Computed values

monoclinic Lu<sub>2</sub>AlNbO<sub>7</sub> (space group Cm) | SCAN (remark: doubtful) | hole effective mass (harmonic mean over directions) 3.279 m_e
triclinic C<sub>18</sub>H<sub>14</sub>O<sub>2</sub>Se<sub>2</sub> (space group P-1), cell parameters taken from C<sub>18</sub>H<sub>14</sub>O<sub>2</sub>S<sub>2</sub> | GW (G₀W₀@r2SCAN) | computed electronic band gap 2.01 eV
orthorhombic C<sub>2</sub>HCl<sub>5</sub> (space group Pnma), uniaxial [001] strain of +2.4% | DFT (LDA) | computed electronic band gap 4.33 eV
tetragonal Sc<sub>3</sub>IrRhPb (space group I4/mmm) | DFT-r2SCAN | atomic volume 19.4 Å³ per atom
orthorhombic PdNiCuSn (space group Pmmm), shear strain of +2.4% between the [001] and [010] directions | DFT-PBEsol | computed electronic band gap 0.00 eV
orthorhombic Ni<sub>3</sub>CuAl<sub>4</sub> (space group Pmmm) | DFT-PBEsol | reflectance at 589 nm 53.38 % | real part of the complex refractive index at 589 nm 3.118 | extinction coefficient at 589 nm 3.130 | real part of the complex refractive index at 193 nm 1.359 | extinction coefficient at 193 nm 2.278
orthorhombic V<sub>3</sub>PtB<sub>4</sub> (space group Pmmm) | optB86b-vdW (remark: doubtful: it includes the strain energy of another functional's geometry) | E<sub>form</sub> -0.70 eV per atom
W2S3Se (space group P3m1) | DFT (LDA) (remark: doubtful: it includes the strain energy of another functional's geometry) | E<sub>form</sub> -0.91 eV per atom